Calculated properties

| formula | symmetry | case | functional | remark | result |
|---|---|---|---|---|---|
| the Si adatom on Ca-terminated CrB-type CaSi(010) | - | ideal cut, lowest-energy termination | RPBE + transition-state theory with r2SCAN vibrations | the same calculation in r2SCAN missed its lab check on pure metals' adatoms | log10 of the defect's own diffusion coefficient in cm²/s at 300 °C (across [001]) -14.4; log10 of the surface mass-transport diffusivity δD in cm³/s at 100 °C (across [001], stoichiometric crystal) -33.1; log10 of the surface mass-transport diffusivity δD in cm³/s at 300 °C (across [001], stoichiometric crystal) -24.7; log10 of the surface mass-transport diffusivity δD in cm³/s at 400 °C (across [001], stoichiometric crystal) -22.3 |
| Si adatom on the CaSi2(0001) surface terminated by Si atoms (bulk space group R-3m) | - | ideal cut, lowest-energy termination | r2SCAN + transition-state theory with r2SCAN vibrations | this method missed its lab check on pure metals' adatoms; this ideal face wouldn't be stable in equilibrium | log10 of the defect's own diffusion coefficient in cm²/s at 300 °C -10.5; log10 of the surface mass-transport diffusivity δD in cm³/s at 100 °C (stoichiometric crystal) -25.6; log10 of the surface mass-transport diffusivity δD in cm³/s at 300 °C (stoichiometric crystal) -20.2; log10 of the surface mass-transport diffusivity δD in cm³/s at 400 °C (stoichiometric crystal) -18.7 |
| Ni(ads) on the CsCl-type NiAl(111) surface (Al termination) | - | ideal cut, lowest-energy termination | PBEsol + transition-state theory with r2SCAN vibrations | the same calculation in r2SCAN missed its lab check on pure metals' adatoms; this ideal face wouldn't be stable in equilibrium | log10 of the defect's own diffusion coefficient in cm²/s at 300 °C -15.3 |
| scandium trialuminide (Al3Sc) | Pm-3m | Al_i center | PBEsol + transition-state theory with r2SCAN vibrations | the same calculation in r2SCAN missed its lab check on diffusion in compounds; the barrier is too low for transition-state theory; no saddle was resolved above the path's highest minimum; the saddle point is unconfirmed | log10 of the defect's own diffusion coefficient in cm²/s at 300 °C -4.2 |
| palladium silicide (Pd2Si) | P-62m | Si_Pd–V_Pd defect complex | r2SCAN + transition-state theory with r2SCAN vibrations | this method missed its lab check on diffusion in compounds; its lowest form is 2 × Pd vacancy plus Si interstitial; the vibrations may not be converged with the k-points; a lower path may exist; may depend on the cell's size; the crystal distorts easily, so it may depend on the cell; may be far off, as the crystal is nearly unstable | log10 of the defect's own diffusion coefficient in cm²/s at 300 °C (along c) -13.1 |
| Rh2Si | Pnma | Si_Rh–V_Rh defect complex | PBEsol + transition-state theory with r2SCAN vibrations | the same calculation in r2SCAN missed its lab check on diffusion in compounds | log10 of the defect's own diffusion coefficient in cm²/s at 300 °C (along c) -12.2 |
| Ru vacancy on Ru/Si-terminated Pnma Ru2Si(010) | - | ideal cut | r2SCAN + transition-state theory with r2SCAN vibrations | this method missed its lab check on pure metals' adatoms; a lower path may exist; may include the magnetism of the slab's underside; uses lower magnetic states in which it wasn't relaxed; this ideal face wouldn't be stable in equilibrium | log10 of the defect's own diffusion coefficient in cm²/s at 300 °C (along [100]) -15.3; log10 of the surface mass-transport diffusivity δD in cm³/s at 100 °C (along [100], stoichiometric crystal) -40.8; log10 of the surface mass-transport diffusivity δD in cm³/s at 300 °C (along [100], stoichiometric crystal) -30.0; log10 of the surface mass-transport diffusivity δD in cm³/s at 400 °C (along [100], stoichiometric crystal) -27.0 |
| Si surface vacancy on CrB-structured LuSi(001) with mixed Lu–Si termination | - | ideal cut | RPBE + transition-state theory with r2SCAN vibrations | the same calculation in r2SCAN missed its lab check on pure metals' adatoms; this ideal face wouldn't be stable in equilibrium | log10 of the defect's own diffusion coefficient in cm²/s at 300 °C (along [100]) -11.9; log10 of the surface mass-transport diffusivity δD in cm³/s at 100 °C (along [100], stoichiometric crystal) -38.0; log10 of the surface mass-transport diffusivity δD in cm³/s at 300 °C (along [100], stoichiometric crystal) -28.2; log10 of the surface mass-transport diffusivity δD in cm³/s at 400 °C (along [100], stoichiometric crystal) -25.4 |
| nickel monosilicide (NiSi) | Pnma | Ni_Si–V_Si defect complex | r2SCAN + transition-state theory with r2SCAN vibrations | this method missed its lab check on diffusion in compounds; its lowest form is Ni vacancy plus 2 × Ni on Si's site; uses lower magnetic states in which it wasn't relaxed | log10 of the defect's own diffusion coefficient in cm²/s at 300 °C (along b) -9.3 |
| Cu_ad on Al/Cu-terminated C2/m-CuAl(20-1) | - | ideal cut, cell with β = 125° | r2SCAN + transition-state theory with r2SCAN vibrations | this method missed its lab check on pure metals' adatoms; a lower path may exist; a lower form of the defect may exist; another, rearranged cut of this plane is lower; this ideal face wouldn't be stable in equilibrium | log10 of the defect's own diffusion coefficient in cm²/s at 300 °C (across [0-10]) -14.2; log10 of the surface mass-transport diffusivity δD in cm³/s at 100 °C (across [0-10], stoichiometric crystal) -31.9; log10 of the surface mass-transport diffusivity δD in cm³/s at 300 °C (across [0-10], stoichiometric crystal) -24.0; log10 of the surface mass-transport diffusivity δD in cm³/s at 400 °C (across [0-10], stoichiometric crystal) -21.8 |
| the Ca adatom on Al-terminated I4/mmm Al4Ca(112) | - | ideal cut, lowest-energy termination | PBEsol + transition-state theory with r2SCAN vibrations | the same calculation in r2SCAN missed its lab check on pure metals' adatoms | log10 of the defect's own diffusion coefficient in cm²/s at 300 °C (along [-110]) -7.9; log10 of the surface mass-transport diffusivity δD in cm³/s at 100 °C (along [-110], stoichiometric crystal) -32.2; log10 of the surface mass-transport diffusivity δD in cm³/s at 300 °C (along [-110], stoichiometric crystal) -23.7; log10 of the surface mass-transport diffusivity δD in cm³/s at 400 °C (along [-110], stoichiometric crystal) -21.3 |
| CoSi | P213 | Co vacancy | PBEsol + transition-state theory with r2SCAN vibrations | the same calculation in r2SCAN missed its lab check on diffusion in compounds | log10 of the defect's own diffusion coefficient in cm²/s at 300 °C -29.8 |
| vacant Ta site at the Si-terminated (211) facet of Ta2Si (structure type CuAl2) | - | ideal cut | r2SCAN + transition-state theory with r2SCAN vibrations | this method missed its lab check on pure metals' adatoms; may include the magnetism of the slab's underside; uses lower magnetic states in which it wasn't relaxed; another, rearranged cut of this plane is lower; this ideal face wouldn't be stable in equilibrium | log10 of the defect's own diffusion coefficient in cm²/s at 300 °C (across [-111]) -29.9 |
| Al vacancy on the Al-terminated (100) surface of CsCl-type ScAl | - | ideal cut, lowest-energy termination | RPBE + transition-state theory with r2SCAN vibrations | the same calculation in r2SCAN missed its lab check on pure metals' adatoms | log10 of the defect's own diffusion coefficient in cm²/s at 300 °C -11.2; log10 of the surface mass-transport diffusivity δD in cm³/s at 100 °C (stoichiometric crystal) -27.9; log10 of the surface mass-transport diffusivity δD in cm³/s at 300 °C (stoichiometric crystal) -21.3; log10 of the surface mass-transport diffusivity δD in cm³/s at 400 °C (stoichiometric crystal) -19.5 |
| Si adatom on the MnP-type PdSi(011) surface with Si termination | - | ideal cut, lowest-energy termination | PBEsol + transition-state theory with r2SCAN vibrations | the same calculation in r2SCAN missed its lab check on pure metals' adatoms; this ideal face wouldn't be stable in equilibrium | log10 of the defect's own diffusion coefficient in cm²/s at 300 °C (along [100]) -6.8; log10 of the surface mass-transport diffusivity δD in cm³/s at 100 °C (along [100], stoichiometric crystal) -20.6; log10 of the surface mass-transport diffusivity δD in cm³/s at 300 °C (along [100], stoichiometric crystal) -16.8; log10 of the surface mass-transport diffusivity δD in cm³/s at 400 °C (along [100], stoichiometric crystal) -15.8 |
| Hf2Si | I4/mcm | Si vacancy | RPBE + transition-state theory with r2SCAN vibrations | the same calculation in r2SCAN missed its lab check on diffusion in compounds | log10 of the defect's own diffusion coefficient in cm²/s at 300 °C (along c) -15.0 |